Q: What does r2SCAN on r2SCAN+rVV10 geometries give for a surface Co atom (bonded to 9 Co, and to C of the adsorbate; 0.1 Å above the adsorbate-free surface's top heavy atom; one of 3 alike) beside reacted SiMe3(NHSiMe3) (split into C5H16NSi2 (on Co) and CH3 (on Co)) on bare Co(0001) (coverage 0.68 per nm²) (remark: other products may be lower)?
A: The atoms-in-molecules (AIM) charge on Co in the ground state is 0.11 e, the final-state Bader charge of Co, including the core-hole charge is -0.01 e, the Co atomic spin moment (ground state) is 1.80 μ_B and the Co local spin moment in the core-ionized state is 0.48 μ_B.

Q: What does r2SCAN on r2SCAN+rVV10 geometries give for a surface Co atom (bonded to 7 Si, and to O and Ru of the adsorbate; 0.7 Å below the adsorbate-free surface's top heavy atom) beside reacted RuO4 (split into O3Ru (on Co and Si) and O (on Co and Si)) on pristine CoSi$_2$(111) terminated by a complete Si–Co–Si triple layer (at a coverage of 0.91/nm²) (remark: other products may be lower)?
A: The atoms-in-molecules (AIM) charge on Co in the ground state is -0.64 e and the final-state Bader charge of Co, including the core-hole charge is -0.42 e.